Formula & Symmetry & Case & Method & Remark & Phonon frequency (below which 50% of the heat is carried) [THz] & Phonon mean free path (below which 50% of the heat is carried) [nm] \\
\hline
4H-carborundum & - & yttrium-on-carbon substitution, RTA solution at 300 K, 4H lattice with 1·10²⁰ cm⁻³ Y_C(k) centers, off-site geometry, q = +2, 1 unpaired electron each, ignoring phonon scattering by electrons and holes & r²SCAN + T-matrix and Boltzmann transport & this method missed its lab check on dopants that give free carriers; the defect's scattering is probably a little low; leaves out scattering by the defect's spin or reorientation & 2.1 & 2300 \\
wurtzite AlN & P63mc & Cl on N's site, charge +2, no free-carrier scattering, 1e20 defects/cm³, 300 K, relaxation-time approximation & HSE06 (partly with r²SCAN force constants) + T-matrix and Boltzmann transport & the same calculation in r2SCAN missed its lab check on dopants that give free carriers; the defect's scattering is probably a little low & 3.1 & 790 \\